We ran r2SCAN ΔSCF on r2SCAN+rVV10 geometries on a surface Ga atom (bonded to 5 O, and to N of the adsorbate; 1.6 Å below the adsorbate-free surface's top heavy atom) beside the adsorbed product of the step O-H* + ZrCp(NMe2)3 → O-Zr(C5H5)(NMe2)2* + HNMe2 on hydroxylated β-Ga2O3(010), with 5.8 terminal OH and 5.8 bridging OH per nm² (coverage 0.73 per nm²) (remark: its lab check passed, but had no case like this; the product may have lower forms) and found that its Ga 2p3/2 binding energy shift relative to the substrate peak is -0.26 eV, its initial-state part of BE(Ga 2p3/2) − BE(substrate Ga 2p3/2) is -0.16 eV and its Ga 2p3/2 XPS shift due to final-state effects, measured from the substrate's own peak is -0.10 eV.